* HfZrTiN3 (P-6m2), -0.5% biaxial strain in the (0001) plane: DFT (LDA) average DOS within approximately ±0.4 eV of the Fermi level 0.305 states/eV per atom